Relaxed structures from a DFT study of these cases:
- an O vacancy with added H near the interface of amorphous HfO2 on monolayer MoS2
- an O vacancy near the interface of amorphous HfO2 on monolayer MoS2

They can include metastable forms and reference structures, such as a clean host or a free molecule. Learned potentials proposed many of the starting structures, and made any amorphous part.

A periodic cell (H9Hf46Mo16O95S32, net moment 1 μB), relaxed in HSE06+D3(BJ):
198
Lattice="12.6898 0 0 0 10.9897 0 0 0 19.6023" pbc="T T T"
S 0.155 4.351 1.443
S 0.172 9.844 1.403
S 1.746 1.622 1.458
S 4.9 1.622 1.511
S 8.052 1.621 1.502
S 11.251 1.621 1.46
S 9.672 4.339 1.504
S 3.363 4.399 1.492
S 6.492 4.374 1.538
S 1.76 7.1 1.484
S 8.053 7.106 1.516
S 11.252 7.078 1.452
S 3.356 9.889 1.48
S 6.485 9.883 1.54
S 9.666 9.871 1.469
S 4.91 7.157 1.573
Mo 0.172 0.657 2.933
Mo 3.284 0.724 3.002
Mo 9.67 0.704 3.002
Mo 8.085 3.448 3.044
Mo 11.277 3.435 3.021
Mo 1.778 3.458 2.951
Mo 0.161 6.178 2.993
Mo 9.664 6.187 3.013
Mo 8.084 8.945 3.032
Mo 11.282 8.933 2.961
Mo 1.749 8.955 2.99
Mo 6.489 0.714 3.064
Mo 4.904 3.449 3.06
Mo 3.327 6.203 3.059
Mo 6.492 6.206 3.08
Mo 4.905 8.978 3.077
S 11.307 1.584 4.532
S 0.202 4.319 4.523
S 1.718 7.125 4.549
S 11.26 7.108 4.496
S 9.716 9.841 4.5
S 0.192 9.87 4.503
S 4.848 1.62 4.577
S 8.102 1.62 4.579
S 3.3 4.334 4.582
S 6.501 4.358 4.597
S 9.692 4.361 4.563
S 4.895 7.131 4.614
S 8.104 7.119 4.581
S 3.257 9.918 4.566
S 6.511 9.872 4.604
H 1.056 0.976 6.294
S 2.094 1.821 6.454
H 11.399 7.419 6.686
H 8.88 10.022 6.66
H 8.827 3.362 7.129
O 11.772 10.658 7.248
O 12.094 7.496 7.35
O 8.991 10.681 7.348
H 6.175 5.397 7.36
Hf 10.527 1.143 7.499
O 11.824 2.564 7.529
O 6.579 6.253 7.547
O 3.462 6.597 7.616
O 1.419 4.7 7.674
O 5.151 3.819 7.783
O 8.771 2.774 7.895
O 4.14 9.755 7.909
O 1.767 9.737 8.018
Hf 3.442 4.725 8.247
O 4.976 1.047 8.279
Hf 2.97 0.422 8.414
O 10.893 4.985 8.402
Hf 12.499 9.274 8.393
Hf 0.773 2.886 8.526
O 7.401 8.921 8.517
Hf 12.639 5.84 8.587
Hf 6.432 2.559 8.655
Hf 3.096 8.163 8.671
Hf 5.84 10.17 8.871
O 1.139 7.495 9.114
O 7.329 0.625 9.237
O 0.974 1.064 9.286
Hf 7.043 6.982 9.261
O 10.293 0.677 9.401
O 2.801 3.076 9.447
O 10.567 8.791 9.398
Hf 8.96 9.992 9.402
O 8.945 6.364 9.455
O 7.329 4.321 9.563
Hf 9.469 4.348 9.627
O 5.132 7.99 9.584
O 0.444 4.243 9.976
O 3.525 5.45 10.147
O 0.265 9.686 10.35
O 3.028 0.091 10.375
O 5.804 2.478 10.522
O 12.059 6.51 10.481
O 10.986 3.146 10.61
O 2.914 8.207 10.792
O 5.636 10.509 10.797
Hf 10.068 7.295 10.95
O 8.318 8.487 10.864
O 8.418 2.588 11.016
O 6.341 6.145 11.079
Hf 1.022 0.441 11.21
Hf 0.712 7.934 11.204
Hf 10.168 1.507 11.315
Hf 4.461 6.869 11.316
O 8.734 10.877 11.301
Hf 6.966 1.009 11.429
Hf 2.779 3.899 11.435
O 10.108 5.291 11.391
Hf 6.695 4.095 11.563
Hf 12.041 4.647 11.712
Hf 3.905 10.089 11.907
O 1.384 5.322 12
O 1.656 2.226 12.071
O 11.487 8.224 12.136
O 11.905 0.701 12.188
O 4.719 4.206 12.247
O 5.104 8.502 12.48
O 1.905 10.139 12.48
Hf 8.124 9.235 12.776
O 6.711 2.373 13.035
O 8.053 4.613 13.034
O 9.144 7.336 12.996
O 1.358 7.797 13.049
O 4.391 0.525 13.088
O 3.619 6.484 13.16
O 6.994 10.819 13.172
O 9.675 1.631 13.289
O 12.176 3.498 13.38
O 9.813 9.771 13.532
O 12.036 6.064 13.626
O 2.664 3.93 13.66
Hf 1.667 5.995 14.001
Hf 11.046 0.298 14.146
Hf 10.914 7.889 14.071
Hf 1.192 2.522 14.151
O 5.892 5.885 14.176
Hf 8.408 2.958 14.286
Hf 4.909 7.681 14.344
Hf 4.51 4.401 14.447
Hf 7.928 6.221 14.404
O 7.057 8.247 14.394
Hf 1.465 9.368 14.401
Hf 5.775 0.815 14.467
O 12.12 9.529 14.534
O 1.563 0.46 14.655
O 3.432 9.03 14.822
O 4.659 2.43 15.125
O 9.873 6.115 15.137
Hf 11.437 4.715 15.188
O 12.316 1.689 15.344
O 0.81 4.484 15.316
O 10.06 3.21 15.449
O 1.215 7.458 15.382
O 7.405 1.718 15.527
O 7.682 4.47 15.507
O 3.298 5.738 15.471
O 5.583 10.223 15.674
O 10.064 0.468 15.815
O 9.827 8.642 15.879
O 2.125 2.514 16.095
O 11.86 6.464 16.429
O 5.111 7.733 16.361
O 7.717 6.867 16.476
O 5.155 4.439 16.571
Hf 6.944 8.825 16.62
O 1.52 9.598 16.634
Hf 1.154 0.644 16.711
Hf 3.77 9.434 16.85
Hf 11.105 2.009 17.045
Hf 4.103 2.38 17.087
Hf 10.051 7.055 17.118
O 7.956 10.455 17.144
O 11.709 4.003 17.153
O 3.214 0.455 17.278
Hf 1.092 3.905 17.298
Hf 7.077 4.998 17.336
Hf 0.699 7.651 17.259
O 11.952 0.05 17.398
Hf 3.666 5.901 17.448
Hf 10.139 10.121 17.376
Hf 7.631 1.479 17.502
O 1.5 5.844 17.843
O 2.929 7.832 17.781
O 5.684 1.511 17.878
O 11.491 8.397 17.924
O 0.417 2.13 17.996
O 3.11 3.914 18.024
O 7.727 3.362 18.106
O 9.629 1.182 18.186
O 9.027 5.609 18.223
O 5.516 9.349 18.154
O 8.839 8.461 18.259
O 5.518 5.963 18.505
H 5.708 10.174 18.612
H 9.4 4.875 18.718
H 5.622 6.615 19.207
H 8.694 8.245 19.184

A periodic cell (H9Hf46Mo16O95S32, net moment 1 μB), relaxed in HSE06+D3(BJ):
198
Lattice="12.6898 0 0 0 10.9897 0 0 0 19.6023" pbc="T T T"
S 0.207 4.429 1.44
S 0.236 9.938 1.429
S 1.829 1.7 1.461
S 8.122 1.683 1.53
S 11.339 1.668 1.484
S 9.734 4.4 1.521
S 3.444 4.47 1.499
S 1.822 7.175 1.485
S 8.117 7.167 1.54
S 11.312 7.156 1.463
S 9.728 9.935 1.486
S 3.428 9.966 1.504
S 4.957 1.68 1.552
S 6.555 4.432 1.562
S 4.988 7.229 1.584
S 6.552 9.948 1.557
Mo 1.822 3.557 2.947
Mo 0.28 0.729 2.985
Mo 9.749 0.764 3.024
Mo 11.349 3.492 3.03
Mo 0.221 6.251 2.999
Mo 9.737 6.253 3.028
Mo 1.809 9.028 2.997
Mo 11.35 9.007 2.982
Mo 3.326 0.76 3.051
Mo 6.553 0.773 3.091
Mo 4.965 3.512 3.088
Mo 8.152 3.511 3.068
Mo 3.394 6.28 3.059
Mo 6.556 6.268 3.101
Mo 4.97 9.042 3.102
Mo 8.151 9.009 3.054
H 1.738 1.279 4.032
S 11.386 1.649 4.539
S 0.259 4.4 4.535
S 11.332 7.177 4.512
S 0.253 9.927 4.532
S 9.784 9.904 4.525
S 4.913 1.675 4.603
S 8.175 1.68 4.6
S 3.35 4.427 4.579
S 6.565 4.42 4.622
S 9.768 4.423 4.579
S 1.78 7.196 4.555
S 4.957 7.191 4.632
S 8.175 7.179 4.602
S 6.578 9.932 4.63
S 3.325 9.955 4.597
S 2.42 2.151 6.66
H 8.85 9.982 6.705
H 11.107 7.405 6.969
H 8.794 3.328 7.17
O 11.694 10.596 7.231
H 6.158 5.353 7.412
O 11.966 7.474 7.389
O 8.935 10.672 7.362
O 11.775 2.537 7.496
O 6.607 6.205 7.524
Hf 10.497 1.102 7.552
O 3.454 6.498 7.62
O 1.339 4.746 7.68
O 5.194 3.801 7.809
O 8.726 2.718 7.916
O 1.743 9.689 7.949
O 4.131 9.696 7.868
Hf 3.396 4.581 8.205
Hf 2.942 0.391 8.33
O 5.005 0.984 8.283
Hf 0.767 2.849 8.431
O 10.818 4.964 8.385
Hf 12.487 9.254 8.392
O 7.39 8.872 8.527
Hf 12.583 5.806 8.611
Hf 3.076 8.097 8.628
Hf 6.424 2.507 8.669
Hf 5.813 10.116 8.875
O 1.1 7.48 9.085
O 0.951 1.038 9.236
O 7.328 0.569 9.275
Hf 7.021 6.926 9.261
O 10.288 0.631 9.438
O 10.54 8.766 9.424
Hf 8.925 9.958 9.435
O 8.928 6.359 9.481
O 2.756 3.103 9.562
O 7.32 4.313 9.585
O 5.115 7.957 9.566
Hf 9.444 4.333 9.651
O 0.363 4.199 9.937
O 3.528 5.429 10.135
O 3.008 0.082 10.329
O 0.251 9.679 10.339
O 5.789 2.449 10.535
O 12.044 6.494 10.51
O 10.937 3.121 10.629
O 2.888 8.194 10.756
O 5.618 10.471 10.801
O 8.296 8.469 10.893
O 8.387 2.554 11.036
Hf 10.054 7.282 10.97
O 6.313 6.121 11.095
Hf 1.019 0.454 11.174
Hf 0.701 7.928 11.192
Hf 10.146 1.48 11.34
Hf 4.431 6.85 11.289
O 8.72 10.851 11.335
Hf 6.941 0.974 11.439
Hf 2.786 3.901 11.445
O 10.096 5.275 11.406
Hf 6.68 4.069 11.574
Hf 12.03 4.613 11.694
Hf 3.872 10.083 11.874
O 1.357 5.3 11.993
O 1.636 2.213 12.091
O 11.896 0.687 12.196
O 11.479 8.219 12.153
O 4.721 4.161 12.284
O 5.046 8.487 12.484
O 1.879 10.141 12.463
Hf 8.12 9.223 12.796
O 9.135 7.324 13.02
O 1.363 7.788 13.036
O 4.375 0.511 13.07
O 6.7 2.345 13.054
O 8.035 4.596 13.051
O 3.604 6.438 13.147
O 6.971 10.793 13.188
O 9.665 1.616 13.314
O 12.158 3.491 13.394
O 9.808 9.76 13.556
O 2.639 3.924 13.689
O 12.032 6.062 13.651
Hf 1.641 5.98 13.993
Hf 1.177 2.51 14.149
Hf 10.912 7.875 14.081
Hf 11.044 0.284 14.152
O 5.878 5.87 14.201
Hf 8.394 2.941 14.295
Hf 4.873 7.652 14.333
Hf 4.49 4.388 14.448
Hf 7.912 6.208 14.415
O 7.031 8.234 14.401
Hf 1.456 9.363 14.386
Hf 5.746 0.808 14.455
O 12.115 9.517 14.554
O 1.556 0.449 14.664
O 3.413 9.016 14.832
O 4.641 2.42 15.138
Hf 11.424 4.703 15.193
O 9.857 6.101 15.156
O 0.794 4.477 15.331
O 12.308 1.674 15.36
O 1.2 7.452 15.374
O 7.384 1.706 15.537
O 10.045 3.195 15.467
O 7.674 4.458 15.526
O 3.29 5.748 15.474
O 5.561 10.229 15.686
O 10.056 0.456 15.829
O 9.815 8.632 15.896
O 2.114 2.502 16.109
O 11.848 6.451 16.441
O 5.092 7.731 16.362
O 7.699 6.867 16.495
O 5.138 4.425 16.595
Hf 6.915 8.824 16.601
O 1.51 9.589 16.639
Hf 1.141 0.633 16.716
Hf 3.751 9.424 16.849
Hf 11.091 1.999 17.051
Hf 4.089 2.369 17.098
Hf 10.041 7.044 17.127
O 11.694 3.991 17.169
Hf 0.69 7.642 17.249
O 7.939 10.439 17.171
O 3.199 0.446 17.299
Hf 1.08 3.894 17.301
Hf 7.057 4.99 17.341
O 11.94 0.043 17.424
Hf 3.65 5.893 17.448
Hf 10.13 10.108 17.381
Hf 7.615 1.469 17.502
O 2.919 7.826 17.799
O 5.67 1.496 17.907
O 1.491 5.835 17.853
O 11.497 8.386 17.935
O 0.411 2.122 18.015
O 3.096 3.902 18.044
O 7.698 3.354 18.13
O 9.612 1.183 18.201
O 9.013 5.599 18.241
O 5.5 9.353 18.163
O 8.867 8.455 18.292
O 5.5 5.975 18.523
H 5.693 10.214 18.552
H 9.394 4.83 18.671
H 5.627 6.714 19.126
H 8.725 8.227 19.214

A periodic cell (H9Hf46Mo16O95S32, charge -1, net moment 2 μB), relaxed in HSE06+D3(BJ):
198
Lattice="12.6898 0 0 0 10.9897 0 0 0 19.6023" pbc="T T T"
S 1.82 1.716 1.408
S 0.241 9.945 1.422
S 4.981 1.741 1.513
S 8.114 1.722 1.512
S 11.306 1.723 1.46
S 0.206 4.445 1.456
S 9.723 4.439 1.514
S 3.418 4.481 1.514
S 1.81 7.189 1.493
S 8.108 7.199 1.532
S 11.312 7.175 1.465
S 3.405 9.953 1.481
S 6.541 9.979 1.54
S 9.724 9.965 1.468
S 6.55 4.47 1.553
S 4.967 7.24 1.579
Mo 0.232 0.797 2.942
Mo 3.368 0.81 2.981
Mo 9.735 0.801 3.005
Mo 1.802 3.531 2.965
Mo 11.325 3.53 3.028
Mo 0.217 6.267 3.008
Mo 9.722 6.286 3.024
Mo 1.802 9.04 3.002
Mo 8.143 9.045 3.036
Mo 11.342 9.038 2.966
Mo 6.547 0.812 3.067
Mo 4.966 3.549 3.079
Mo 8.142 3.547 3.059
Mo 3.377 6.294 3.064
Mo 6.548 6.3 3.093
Mo 4.959 9.066 3.078
H 1.758 1.646 3.879
S 11.359 1.682 4.541
S 0.243 4.41 4.543
S 11.318 7.213 4.503
S 9.777 9.941 4.505
S 0.244 9.987 4.503
S 4.911 1.706 4.587
S 8.164 1.711 4.584
S 3.339 4.434 4.581
S 6.559 4.456 4.615
S 9.749 4.46 4.576
S 1.772 7.214 4.564
S 4.946 7.224 4.622
S 8.162 7.221 4.592
S 3.327 10.013 4.566
S 6.563 9.967 4.604
S 2.435 2.154 6.701
H 8.838 9.973 6.689
H 11.306 7.411 6.759
H 8.769 3.313 7.161
O 11.707 10.589 7.252
H 6.157 5.343 7.402
O 12.038 7.468 7.379
O 8.94 10.644 7.364
Hf 10.498 1.091 7.517
O 11.773 2.525 7.532
O 6.606 6.191 7.535
O 3.458 6.477 7.635
O 1.337 4.731 7.696
O 5.2 3.786 7.822
O 8.714 2.714 7.917
O 4.137 9.677 7.885
O 1.752 9.67 7.969
Hf 3.395 4.556 8.2
Hf 2.949 0.373 8.336
O 5.011 0.966 8.294
Hf 0.771 2.832 8.447
O 10.827 4.95 8.399
Hf 12.497 9.243 8.399
O 7.394 8.854 8.536
Hf 12.588 5.797 8.614
Hf 3.084 8.075 8.64
Hf 6.43 2.492 8.669
Hf 5.82 10.1 8.88
O 1.113 7.458 9.118
O 7.334 0.552 9.279
O 0.958 1.021 9.251
Hf 7.024 6.908 9.267
O 10.274 0.633 9.419
O 10.551 8.753 9.432
Hf 8.935 9.946 9.427
O 8.932 6.343 9.487
O 2.764 3.095 9.583
O 7.321 4.305 9.594
O 5.121 7.937 9.578
Hf 9.446 4.317 9.653
O 0.379 4.191 9.958
O 3.527 5.425 10.142
O 3.017 0.074 10.34
O 0.261 9.662 10.354
O 5.797 2.433 10.539
O 12.04 6.481 10.515
O 10.944 3.11 10.634
O 2.899 8.187 10.773
O 5.626 10.454 10.808
O 8.302 8.456 10.896
O 8.394 2.541 11.033
Hf 10.057 7.269 10.973
O 6.32 6.108 11.107
Hf 1.028 0.44 11.184
Hf 0.705 7.909 11.204
Hf 10.152 1.464 11.329
Hf 4.436 6.833 11.299
O 8.727 10.836 11.334
Hf 6.949 0.96 11.44
Hf 2.779 3.904 11.449
O 10.095 5.261 11.414
Hf 6.68 4.054 11.577
Hf 12.03 4.605 11.698
Hf 3.878 10.066 11.877
O 1.353 5.31 12.004
O 1.635 2.205 12.102
O 11.898 0.675 12.194
O 11.482 8.204 12.16
O 4.719 4.152 12.287
O 5.055 8.475 12.492
O 1.89 10.134 12.477
Hf 8.12 9.21 12.797
O 9.137 7.311 13.024
O 1.367 7.783 13.049
O 4.381 0.491 13.079
O 6.704 2.332 13.054
O 8.037 4.583 13.053
O 3.605 6.429 13.156
O 6.979 10.783 13.194
O 9.668 1.607 13.307
O 12.161 3.487 13.401
O 9.81 9.749 13.554
O 2.635 3.922 13.696
O 12.034 6.057 13.664
Hf 1.641 5.975 14.006
Hf 10.912 7.867 14.087
Hf 11.043 0.276 14.152
Hf 1.176 2.503 14.156
O 5.879 5.86 14.202
Hf 8.396 2.929 14.297
Hf 4.877 7.644 14.342
Hf 7.912 6.196 14.418
O 7.035 8.221 14.404
Hf 1.459 9.356 14.399
Hf 5.75 0.795 14.464
Hf 4.487 4.383 14.453
O 12.115 9.51 14.555
O 1.557 0.441 14.671
O 3.414 9.004 14.845
O 4.638 2.41 15.134
Hf 11.425 4.695 15.202
O 9.857 6.091 15.16
O 0.794 4.472 15.341
O 12.305 1.665 15.358
O 1.193 7.446 15.387
O 7.387 1.695 15.54
O 10.047 3.185 15.465
O 7.673 4.445 15.525
O 3.291 5.744 15.481
O 5.564 10.216 15.693
O 10.055 0.444 15.825
O 9.808 8.621 15.895
O 2.109 2.495 16.113
O 5.098 7.721 16.365
O 11.845 6.441 16.454
O 7.7 6.848 16.491
O 5.136 4.415 16.589
Hf 6.924 8.807 16.616
O 1.508 9.581 16.648
Hf 1.14 0.624 16.722
Hf 3.758 9.416 16.861
Hf 11.09 1.989 17.053
Hf 4.086 2.364 17.096
Hf 10.035 7.037 17.131
O 11.691 3.981 17.171
O 7.939 10.434 17.161
O 3.2 0.438 17.294
Hf 1.076 3.886 17.313
Hf 7.057 4.978 17.346
Hf 0.687 7.636 17.264
O 11.937 0.032 17.416
Hf 10.125 10.101 17.387
Hf 7.61 1.457 17.509
Hf 3.649 5.885 17.458
O 2.917 7.816 17.795
O 5.665 1.495 17.892
O 1.487 5.829 17.856
O 11.482 8.384 17.932
O 0.402 2.111 18.009
O 3.093 3.897 18.039
O 7.704 3.342 18.121
O 9.611 1.168 18.194
O 9.005 5.594 18.24
O 5.509 9.314 18.169
O 8.839 8.446 18.279
O 5.499 5.956 18.517
H 5.71 10.126 18.645
H 9.38 4.859 18.731
H 5.607 6.634 19.195
H 8.687 8.221 19.201

A periodic cell (H9Hf46Mo16O95S32, charge -1), relaxed in HSE06+D3(BJ):
198
Lattice="12.6898 0 0 0 10.9897 0 0 0 19.6023" pbc="T T T"
S 1.849 1.729 1.403
S 11.314 1.736 1.435
S 0.264 9.927 1.4
S 5 1.738 1.505
S 8.129 1.731 1.506
S 0.284 4.428 1.477
S 9.768 4.444 1.504
S 3.435 4.514 1.499
S 6.594 4.499 1.533
S 1.844 7.208 1.497
S 8.138 7.215 1.528
S 11.348 7.168 1.455
S 3.424 10.028 1.516
S 6.556 9.998 1.545
S 9.742 9.968 1.454
S 4.986 7.271 1.582
Mo 0.23 0.782 2.894
Mo 9.757 0.809 2.988
Mo 3.398 0.953 3.021
Mo 1.948 3.498 2.987
Mo 11.364 3.518 3.016
Mo 8.178 3.562 3.045
Mo 0.257 6.275 3.003
Mo 9.757 6.291 3.015
Mo 11.363 9.037 2.951
Mo 1.811 9.065 3.002
Mo 8.166 9.06 3.032
Mo 6.565 0.833 3.075
Mo 5.007 3.576 3.05
Mo 3.407 6.311 3.073
Mo 6.576 6.322 3.086
Mo 4.982 9.095 3.083
H 1.575 1.559 3.902
S 11.39 1.672 4.521
S 0.319 4.394 4.512
S 11.35 7.215 4.496
S 0.248 10 4.492
S 9.803 9.952 4.493
S 3.346 10.082 4.548
S 8.197 1.728 4.575
S 4.952 1.78 4.615
S 3.418 4.437 4.604
S 6.596 4.476 4.599
S 9.794 4.462 4.564
S 1.796 7.235 4.567
S 4.974 7.246 4.624
S 8.194 7.231 4.583
S 6.588 9.984 4.609
S 2.428 2.151 6.707
H 8.818 9.964 6.688
H 11.295 7.405 6.762
H 8.759 3.306 7.162
O 11.702 10.582 7.254
H 6.15 5.339 7.401
O 12.028 7.462 7.382
O 8.933 10.635 7.361
Hf 10.491 1.081 7.515
O 11.764 2.517 7.529
O 6.6 6.186 7.535
O 3.45 6.47 7.634
O 1.327 4.725 7.697
O 5.194 3.782 7.826
O 8.704 2.709 7.919
O 4.128 9.67 7.886
O 1.744 9.663 7.971
Hf 3.387 4.549 8.201
Hf 2.94 0.367 8.338
O 5.003 0.96 8.294
Hf 0.76 2.826 8.449
O 10.819 4.941 8.4
Hf 12.489 9.236 8.403
O 7.385 8.848 8.535
Hf 12.579 5.791 8.615
Hf 3.077 8.068 8.642
Hf 6.422 2.486 8.67
Hf 5.811 10.094 8.881
O 1.105 7.451 9.119
O 7.325 0.545 9.279
O 0.949 1.015 9.253
Hf 7.016 6.902 9.268
O 10.264 0.627 9.417
O 10.542 8.748 9.435
Hf 8.926 9.94 9.427
O 8.925 6.337 9.488
O 2.756 3.091 9.586
O 7.312 4.3 9.596
O 5.112 7.931 9.579
Hf 9.437 4.311 9.655
O 0.373 4.185 9.961
O 3.516 5.421 10.143
O 3.009 0.068 10.341
O 0.255 9.655 10.357
O 5.789 2.427 10.54
O 12.03 6.476 10.516
O 10.937 3.104 10.635
O 2.891 8.182 10.775
O 5.618 10.449 10.809
O 8.293 8.451 10.897
O 8.386 2.535 11.032
Hf 10.048 7.264 10.974
O 6.312 6.103 11.109
Hf 1.02 0.435 11.187
Hf 0.697 7.9 11.206
Hf 10.144 1.458 11.328
Hf 4.428 6.827 11.301
O 8.718 10.83 11.334
Hf 6.941 0.955 11.441
Hf 2.767 3.901 11.449
O 10.087 5.255 11.415
Hf 6.671 4.049 11.579
Hf 12.021 4.6 11.699
Hf 3.869 10.061 11.878
O 1.343 5.31 12.005
O 1.626 2.201 12.104
O 11.89 0.67 12.194
O 11.474 8.198 12.161
O 4.708 4.15 12.287
O 5.047 8.47 12.494
O 1.883 10.132 12.481
Hf 8.112 9.205 12.798
O 9.129 7.307 13.025
O 4.374 0.487 13.08
O 6.696 2.328 13.055
O 8.027 4.579 13.054
O 1.359 7.781 13.052
O 3.596 6.425 13.159
O 6.972 10.779 13.195
O 9.659 1.603 13.307
O 12.153 3.484 13.403
O 9.802 9.745 13.554
O 2.624 3.92 13.697
O 12.026 6.054 13.667
Hf 1.631 5.972 14.008
Hf 10.903 7.864 14.088
Hf 11.034 0.273 14.153
Hf 1.168 2.5 14.159
O 5.87 5.856 14.203
Hf 8.387 2.925 14.298
Hf 4.868 7.641 14.344
Hf 7.903 6.192 14.419
O 7.026 8.218 14.405
Hf 1.45 9.353 14.401
Hf 5.741 0.791 14.464
Hf 4.477 4.38 14.453
O 12.107 9.507 14.556
O 1.549 0.438 14.673
O 3.406 9.001 14.847
O 4.63 2.408 15.133
Hf 11.416 4.692 15.204
O 9.848 6.087 15.161
O 0.785 4.468 15.345
O 12.296 1.661 15.36
O 1.183 7.443 15.389
O 7.378 1.692 15.541
O 10.039 3.182 15.466
O 7.664 4.442 15.527
O 3.281 5.741 15.483
O 5.556 10.214 15.696
O 10.046 0.44 15.826
O 9.798 8.618 15.895
O 2.1 2.493 16.116
O 5.091 7.718 16.367
O 11.836 6.437 16.457
O 7.691 6.844 16.491
O 5.126 4.412 16.591
Hf 6.917 8.803 16.618
O 1.499 9.579 16.65
Hf 1.131 0.621 16.725
Hf 3.751 9.414 16.863
Hf 11.081 1.985 17.055
Hf 4.077 2.362 17.097
Hf 10.025 7.033 17.131
O 11.681 3.977 17.174
O 7.93 10.432 17.161
O 3.192 0.435 17.295
Hf 1.066 3.883 17.318
Hf 7.047 4.975 17.348
Hf 0.677 7.634 17.265
O 11.927 0.029 17.419
Hf 10.115 10.098 17.388
Hf 7.6 1.455 17.509
Hf 3.638 5.883 17.46
O 2.909 7.813 17.795
O 5.656 1.495 17.895
O 1.478 5.827 17.858
O 11.47 8.382 17.932
O 0.395 2.107 18.013
O 3.084 3.893 18.043
O 7.695 3.34 18.121
O 9.6 1.165 18.194
O 8.994 5.593 18.242
O 5.501 9.308 18.172
O 8.826 8.442 18.275
O 5.487 5.954 18.521
H 9.372 4.858 18.733
H 5.7 10.117 18.653
H 5.597 6.638 19.192
H 8.673 8.214 19.197
